First-principles data

compound & functional & remark & valence offset (film less substrate) [eV] & conduction offset (film less substrate) [eV] \\
\hline
HgCdTe$_2$(001) [zincblende (100)] on top of InSb(100) & HSE06 & not checked against measurements & -0.25 & 0.12 \\
CdCN$_2$(01$\bar{1}$2) on top of Zr$_3$GeO$_8$(001) & r2SCAN+rVV10 with HSE06 band edges & - & 2.13 & 0.01 \\
AgInS$_2$(110) on top of AlInP$_2$(112) [zincblende (110)], fit 2 & r2SCAN+rVV10 with HSE06 band edges & not checked against measurements & -0.29 & -1.03 \\
RbDyS$_2$(10$\bar{1}$4) on top of Cu$_2$HgSiTe$_4$(110) & r2SCAN+rVV10 with HSE06 band edges & 4f levels left out & -1.10 & 1.35 \\